| crystal | case | method | remark | result |
|---|---|---|---|---|
| migration of the O atom from a deeper site toward the Sc-terminated (010) surface of ScSi | axes c < a < b, the most weakly bound atom of an adsorbed layer of 5.2 O atoms/nm² (3 per cell), with the others left on the surface, from its most stable site 2.15 to 4.3 Å deep to that up to 2.15 Å deep | rev-vdW-DF2 | not checked against measurements; metastable, as a structure with a displaced host atom lies lower; the saddle leads to a state with a displaced host atom | overall activation barrier E$_{a}$ (not ZPE-corrected) 0.83 eV |
| fluorinated monoclinic HfO$_{2}$($\bar{1}$11) surface at a F coverage of 18.3 nm⁻² | ligand transfer F* + AlCl(CH3)2 → CH3* + AlFCl(CH3), which hands CH3 to a top Hf atom (originally bonded to 5 F and 3 O), 1.31 nm² cell | r2SCAN+rVV10 | this method missed its lab check on barriers; a higher saddle may lie on the way; a more strongly bound state lies off this path; other bonds change too; the barrier may be largely the molecule's release from another site; the starting site has a lower form; the surface is metastable, as it has a lower form | overall barrier height with desorption, max(E$_{j}$ − E$_{i}$) for state j after state i 1.87 eV |